{"formula": "amorphous InGaZnO4", "case": "Zn atom (bonded to 4 O; to 5 O without the defect; 2.35 Å from the defect) at an O vacancy (charge +2; the missing O was bonded to 1 In and 2 Zn; nearest metals In at 2.2 Å, Zn at 2.4 Å, Zn at 2.5 Å, Ga at 2.7 Å and Ga at 2.8 Å)", "xc": "HSE06 on r2SCAN geometries", "remark": "such values missed their lab check; a learned potential made the glass", "⁶⁷Zn quadrupolar coupling constant C_Q [MHz]": -17.2}